## V4Ti3Nb2 in #164, +2% biaxial strain in the (0001) plane, other dimensions held
HISS results
density of states within about 0.2 eV of the Fermi level: 0.524 states/eV per atom
energy relative to the unstrained cell: 14.81 meV/atom
mean in-plane stress, positive in tension: 7.250 GPa